First-principles data

When ecandrewsite (ZnTiO3) is calculated with DFT (r2SCAN), the axial strain εa (%) at a volume strain of 1% is 0.26 and the relative change in cell parameter c (%) for a relative volume change of 1% is 0.48.
When LiDyW2O8 (P2/c, no. 13) is calculated with DFT (r2SCAN), the axial strain εa (%) at a volume strain of 1% is 0.08, the per cent change in b-axis length for a unit-cell volume change of 1 per cent is 0.81 and the relative change in cell parameter c (%) for a relative volume change of 1% is 0.38.
When FeSb2F8 (P-1) is calculated with r2SCAN+U+rVV10, the axial strain εa (%) at a volume strain of 1% is 0.41, the per cent change in b-axis length for a unit-cell volume change of 1 per cent is 0.98 and the relative change in cell parameter c (%) for a relative volume change of 1% is -0.30.
We ran DFT (r2SCAN) on SrTiSi2O7 (Cmcm) and found that its axial strain εa (%) at a volume strain of 1% is 0.23, its per cent change in b-axis length for a unit-cell volume change of 1 per cent is 0.57 and its relative change in cell parameter c (%) for a relative volume change of 1% is 0.19.
We ran r2SCAN+U on LiCaNiF6 (P-31c, no. 163) and found that its axial strain εa (%) at a volume strain of 1% is 0.32 and its relative change in cell parameter c (%) for a relative volume change of 1% is 0.35.
When LaRu2Al2B (P4/mmm, no. 123) is calculated with DFT (r2SCAN), the axial strain εa (%) at a volume strain of 1% is 0.25 and the relative change in cell parameter c (%) for a relative volume change of 1% is 0.49.
When CsAgCl2 (P4/nmm, no. 129) is calculated with r2SCAN+rVV10, the axial strain εa (%) at a volume strain of 1% is 0.35 and the relative change in cell parameter c (%) for a relative volume change of 1% is 0.31.
When MgZn2S3 (Cmc2_1, no. 36) is calculated with DFT (r2SCAN), the axial strain εa (%) at a volume strain of 1% is 0.35, the per cent change in b-axis length for a unit-cell volume change of 1 per cent is 0.33 and the relative change in cell parameter c (%) for a relative volume change of 1% is 0.32.